clean TiN(100) surface, reaction [C6H13S]* + Mo(CO)6 → [C6H13S]Mo(CO)5* + CO at a full inhibitor layer of hexanethiol (bound by HexSH → C6H13S* + ½ H2; 5.6 per nm²), 1.78 nm² supercell, gas pressure 10 Pa by transition-state theory on optB88-vdW//r2SCAN+rVV10 (remark: not checked against measurements; from a constrained structure, not a true saddle; with estimated vibrations) → log10 of the reaction probability per collision (250 °C) -60.2
bare W(110) slab, reaction MoCl5 → MoCl4* + Cl* at a full inhibitor layer of (3-aminopropyl)triethoxysilane (bound by APTES → SiC7H18NO2* + C2H5O*; 1.3 per nm²), 1.48 nm² supercell, gas pressure 10 Pa by transition-state theory on r2SCAN+rVV10 (remark: not checked against measurements; from a constrained structure, not a true saddle; the reference layer relaxed to a lower form; with estimated vibrations) → log10 of the reaction probability per collision (400 °C) 0.0